Calculated properties

Formula  System  Theory  Remark  Result
amorphous HfO2 surface with an OH density of 6.7 nm⁻²  reaction [C5H7O2]* + Hf(MeCp)2Me2 → Me* + [C5H7O2]Hf(MeCp)2Me* (Hf(MeCp)2Me2 = dimethylbis(methylcyclopentadienyl)hafnium) at a full inhibitor layer of acetylacetone (enol) (bound by Hacac + OH* → C5H7O2* + H2O; 3.3 per nm²), less one molecule per cell,, 1.19 nm² cell, gas at 10 Pa  transition-state theory on optB88-vdW//r²SCAN+rVV10  not checked against measurements; an unconfirmed saddle; one patch of a glass that a learned potential made; the product can fall back, so it assumes a further step that takes 1 s; with estimated vibrations  log10(r_net / s⁻¹) per site at 150 °C, competing reactions neglected -19.0; log10(r_net / s⁻¹) per site at 250 °C, competing reactions neglected -18.5; log10(r_net / s⁻¹) per site at 350 °C, competing reactions neglected -18.1
(2×2)-O/Ru(0001) with 1/4 ML of O at hcp sites  reaction HfCl4 → HfCl3* + Cl* at a full inhibitor layer of butanethiol (bound by BuSH → C4H9S* + ½ H2; 5.7 per nm²), 1.76 nm² cell, gas at 10 Pa  transition-state theory on rev-vdW-DF2//r²SCAN+rVV10  not checked against measurements; the inhibitors move aside, over an unknown barrier; the product can fall back, so it assumes a further step that takes 1 s; the top may be a constrained point on the way into the layer; with estimated vibrations  log10(r_net / s⁻¹) per site at 150 °C, competing reactions neglected -34.7; log10(r_net / s⁻¹) per site at 250 °C, competing reactions neglected -30.6; log10(r_net / s⁻¹) per site at 350 °C, competing reactions neglected -27.8
pristine TiN(100)  reaction [C5H9O2]* + Mo(CO)6 → [C5H9O2]Mo(CO)5* + CO at a full inhibitor layer of pivalic acid (bound by tBuCOOH → C5H9O2* + ½ H2; 3.9 per nm²), 1.78 nm² cell, gas at 10 Pa  transition-state theory on rev-vdW-DF2//r²SCAN+rVV10  not checked against measurements; from a constrained structure, not a true saddle; its electronic state is in doubt; the final products' energy is unknown; the reference layer relaxed to a lower form; with estimated vibrations  log10(r_net / s⁻¹) per site at 150 °C, competing reactions neglected -67.2; log10(r_net / s⁻¹) per site at 250 °C, competing reactions neglected -54.7; log10(r_net / s⁻¹) per site at 350 °C, competing reactions neglected -46.2
clean Cu(110)  reaction MoO2Cl2 → MoO2Cl* + Cl* at a full inhibitor layer of (dimethylamino)trimethylsilane (bound by SiMe3(NMe2) → SiC5H14N* + ½ H2; 1.9 per nm²), less one molecule per cell,, 1.08 nm² cell, gas at 10 Pa  transition-state theory on r²SCAN+rVV10  not checked against measurements; an upper limit; with estimated vibrations  log10(r_net / s⁻¹) per site at 250 °C, competing reactions neglected 4.2; log10(r_net / s⁻¹) per site at 400 °C, competing reactions neglected 4.2; log10(r_net / s⁻¹) per site at 550 °C, competing reactions neglected 4.1
amorphous SiO2 surface with an OH density of 4.1 nm⁻²  reaction O-[C5H10F3Si]* + MoCl5 → O-MoCl4* + [C5H10F3Si]Cl at a full inhibitor layer of (dimethylamino)dimethyl(3,3,3-trifluoropropyl)silane (bound by SiMe2(C2H4CF3)(NMe2) + H* → SiC5H10F3* + C2H7N; 2.1 per nm²), less one molecule per cell,, 1.45 nm² cell, gas at 10 Pa  transition-state theory on optB88-vdW//r²SCAN+rVV10  not checked against measurements; one patch of a glass that a learned potential made; the slab has a lower form; with estimated vibrations  log10(r_net / s⁻¹) per site at 250 °C, competing reactions neglected -12.8; log10(r_net / s⁻¹) per site at 400 °C, competing reactions neglected -10.2; log10(r_net / s⁻¹) per site at 550 °C, competing reactions neglected -8.4
clean W(110)  reaction [C3H4F3S]* + MoCl5 → Cl* + [C3H4F3S]MoCl4* at a full inhibitor layer of CF3C2H4SH (bound by CF3C2H4SH → C3H4SF3* + ½ H2; 6.1 per nm²), less one molecule per cell,, 1.48 nm² cell, gas at 10 Pa  transition-state theory on rev-vdW-DF2//r²SCAN+rVV10  not checked against measurements; from a constrained structure, not a true saddle; the reference layer relaxed to a lower form; the top may be a constrained point on the way into the layer; with estimated vibrations  log10(r_net / s⁻¹) per site at 250 °C, competing reactions neglected -11.9; log10(r_net / s⁻¹) per site at 400 °C, competing reactions neglected -9.5; log10(r_net / s⁻¹) per site at 550 °C, competing reactions neglected -8.0
amorphous Al2O3 surface with an OH density of 7.2 nm⁻²  reaction MoCl5 → MoCl4* + Cl* at a full inhibitor layer of FC6H4NH2 (bound by FC6H4NH2 + OH* → C6H5NF* + H2O; 3.6 per nm²), 1.11 nm² cell, gas at 10 Pa  transition-state theory on HSE06-D3(BJ)//r²SCAN+rVV10  not checked against measurements; an unconfirmed saddle; its electronic state is in doubt; one patch of a glass that a learned potential made; the adsorbed precursor is ionized, so this holds only at about one per cell; the product can fall back, so it assumes a further step that takes 1 s; the slab has a lower form; with estimated vibrations  log10(r_net / s⁻¹) per site at 250 °C, competing reactions neglected -11.3; log10(r_net / s⁻¹) per site at 400 °C, competing reactions neglected -11.8; log10(r_net / s⁻¹) per site at 550 °C, competing reactions neglected -12.1